We ran PBEsol on Y_{Hf} (next to 12 Fe, 3 Hf and 1 Ta) in Hf₂ZrTaFe₈ in P3m1, no. 156 (dopant: Y, 25%) and found that its density of states within about 0.4 eV of the Fermi level is 1.079 states/eV per atom, its spin polarisation near the Fermi level is -10.39 %, its net spin moment of the cell is 21.28 μB and its largest spin moment on one atom is 1.630 μB. We ran SCAN on SnGe4Si in Pm and found that its density of states within about 0.4 eV of the Fermi level is 0.052 states/eV per atom.